Calculated properties

α-quartz SiO2 (space group P3221), Al on Si's site next to interstitial Na, charge -1, spin 1/2, about C1 symmetry, nucleus: Na with 6 O at 2.19 to 2.43 Å, part of the defect, 2.7 Å from the atom with the most spin; PBEsol on HSE06 geometries (remark: this charge is never the stable one); quadrupole coupling eQVzz/h of ²³Na: -3.80 MHz; net spin on the atom (in its Voronoi cell): 0.005 electrons